Formula & Symmetry & Case & Theory & Remark & Result \\
\hline
ordered CeCuAl0.5Ga2.5 & Amm2 & - & DFT-PBEsol & doubtful & spin polarization P close to the Fermi level 59.68 % \\
UMn2Ge2 & I4/mmm & - & DFT-PBEsol & - & spin polarization P close to the Fermi level 63.92 %; maximum spin magnetic moment on a single atom 1.810 Bohr magnetons \\
RbCuAlF6 & P312 & - & DFT-PBEsol & - & spin polarization P close to the Fermi level -100 %; maximum spin magnetic moment on a single atom 0.740 Bohr magnetons \\
Fr2CuCl5 & P4/mmm & - & mBEEF & - & spin polarization P close to the Fermi level 58.01 %; maximum spin magnetic moment on a single atom 0.565 Bohr magnetons \\
CeAu2Sn2 & I4/mmm & - & DFT-PBEsol & - & spin polarization P close to the Fermi level 82.57 % \\
Mg2NiGaO6 & R3 & lattice fixed to that of Mg2PtGaO6 & SCAN & - & spin polarization P close to the Fermi level -99.38 %; maximum spin magnetic moment on a single atom 0.234 Bohr magnetons \\
CoPt7 & Fm-3m & ε_biax = -1% in the (001) plane & DFT (LDA) & - & spin polarization P close to the Fermi level -31.75 %; maximum spin magnetic moment on a single atom 2.025 Bohr magnetons; magnetocrystalline anisotropy constant K (K > 0 for an easy axis) 0.136 MJ/m³; local orbital moment on the most magnetic species 0.004 Bohr magnetons; elastic strain energy 3.263 meV atom⁻¹; mean in-plane normal stress in the tension-positive convention -3.772 GPa \\
UGa & Cmmm & unrelaxed symmetry: Cmcm & DFT (r2SCAN) & - & spin polarization P close to the Fermi level -0.29 % \\
Sc3CoPt2 & P4/mmm & ε_biax = +0.75% in the (001) plane & OFR2 & doubtful & spin polarization P close to the Fermi level 20.20 %; maximum spin magnetic moment on a single atom 1.154 Bohr magnetons \\
Yb2Eu2Bi2O & I4/mmm & ε_biax = +4.5% in the (001) plane & rMS-RPBEl & 4f moments left out & spin polarization P close to the Fermi level 98.74 %; maximum spin magnetic moment on a single atom 6.647 Bohr magnetons \\
Mn4AuC2As & P-6m2 & - & DFT (r2SCAN) & - & spin polarization P close to the Fermi level -12.94 %; Hill shear modulus 73.62 GPa; Hill-averaged Young's modulus 187.7 GPa; stiffness matrix element C11 258.7 GPa; stiffness matrix element C12 116.4 GPa; stiffness matrix element C13 84.21 GPa \\
TiMoReS6 & P3m1 & - & hybrid DFT (HSE06) & doubtful & spin polarization P close to the Fermi level 15.38 % \\